Computed values

Compound	Space group	Functional	Remark	Highest zone-center phonon [cm⁻¹]
Ca4GeTe5	I4/mmm	PET-OMAD-S (machine-learned potential)	without LO-TO splitting	188